DFT results

film of orthorhombic Ba₂PdF₆(100) on tetragonal Ba₂SnO₄(001) by r2SCAN+rVV10 → work of separation 1.02 J/m², shortest distance across 2.50 Å, interface dipole 1.54 eV
cubic PrB₆(111)/hexagonal InGaO₃(0001) by r2SCAN+rVV10 with HSE06 band edges (remark: this method failed a lab check: a barrier's change between two metals on one substrate; 4f levels left out) → electron barrier -0.46 eV, hole barrier 3.76 eV
P-3m1 AgScSe2(10-12) on P4/nmm LaCuOSe(101) by r2SCAN+rVV10 with HSE06 band edges → valence offset (film less substrate) 0.24 eV, conduction offset (film less substrate) -1.04 eV
film of tetragonal LaOF(001) on hexagonal WC(101̄0) by r2SCAN+rVV10 (remark: this method missed its lab check) → static permittivity of the film along the normal 10.7
In₀.₅Al₀.₅As₀.₅Sb₀.₅/InAs heterojunction on InAs(001) by HSE06+SOC → electron barrier from the first layer into the second -0.887 eV, hole barrier from the first layer into the second 0.145 eV, computed first layer's gap 1.042 eV, computed second layer's gap 0.300 eV
Pm-3m CoGa(111) on R-3m RbHoO2(0001) by r2SCAN+rVV10 (remark: this method failed a lab check: work of separation) → work of separation 0.47 J/m²
film of orthorhombic CaBr₂(100) on hexagonal MoS₂(0001) by r2SCAN+rVV10 → work of separation 0.13 J/m², shortest distance across 3.43 Å, interface dipole 0.11 eV
film of cubic TiN(100) on cubic CdSe(100) by r2SCAN+rVV10 → shortest distance across 2.36 Å, interface dipole -1.22 eV
a-ZrO₂/crystalline Hf₃Nb interface, with 7 O/nm² at the interface by r2SCAN (remark: a learned potential made the glass) → work function of the parted electrode 3.876 eV, unrelaxed work of separation 3.111 J/m²
Ba(110) on a Sr-ended SrHfO₃(101) (orthorhombic perovskite structure) substrate by r2SCAN+rVV10 (remark: this method failed a lab check: a work of adhesion's change between two substrates) → work of separation 0.91 J/m², work of adhesion (at most twice the metal's surface energy) 0.80 J/m², contact angle 0 degrees
a-La₀.₆Al₀.₄O₁.₅/1L MoS₂ stack by dielectric-dependent PBE0 (remark: a learned potential made the glass; this method failed its lab check) → computed insulator gap 5.968 eV
indium replacing silicon at the interface between NiSi(100) and Si(111), areal density 1.3 × 10¹⁴ cm⁻² by HSE06 (remark: the contact is strongly strained; an idealized interface; the same calculation in r2SCAN failed its lab check) → energy relative to the main interface site (in place of Si, in the interior of Si) 1.45 eV, energy relative to the main interface site (in place of Si, in the third atomic layer of Si) 0.65 eV, energy relative to the main interface site (in place of Si, in the second atomic layer of Si) 0.12 eV, energy relative to the main interface site (in place of Si, in the second atomic layer of NiSi) 0.00 eV, energy relative to the main interface site (in place of Si, in the interior of NiSi) 0.80 eV
a-P₂O₅/1L MoS₂ stack by r2SCAN with hybrid band edges (remark: a learned potential made the glass; this method failed its lab check) → electron barrier 2.733 eV, hole barrier 4.087 eV
film of rhombohedral CuInO₂(011̄2) on cubic GaSb(110) by r2SCAN+rVV10 → work of separation 1.05 J/m², shortest distance across 1.97 Å, interface dipole -0.35 eV
cubic TbHg(100)/orthorhombic Ta₃N₅(110) by r2SCAN+rVV10 with HSE06 band edges (remark: this method failed a lab check: a barrier's change between two metals on one substrate; 4f levels left out) → electron barrier 0.10 eV, hole barrier 2.13 eV
film of cubic InSb(100) on tetragonal ZnSnSb₂(100), lattice match 3 by r2SCAN+rVV10 → shortest distance across 2.64 Å